Computed values

Within ωB97X-D3(BJ), gaseous CoFCl(tmeda)⁺ (quintet, cation of: chlorofluoro(tetramethylethylenediamine)cobalt) is found to have a Hirshfeld N_α − N_β for the Cl atom of 0.34 and a Hirshfeld spin population on the tetramethylethylenediamine ligand of 0.35.